DFT results

Q: What does PET-OMAD-S (machine-learned potential) give for a two-dimensional (2D) nanosheet of Sb8Te3S9?
A: The mixing enthalpy ΔH_mix with respect to Sb2Te3 and Sb2S3 in the same 2D structure is 31.33 meV/atom.

Q: What does PET-MAD-S 1.6 (machine-learned potential) give for a sheet of Sb2Te2S?
A: The mixing enthalpy ΔH_mix with respect to Sb2Te3 and Sb2S3 in the same 2D structure is 24.99 meV/atom.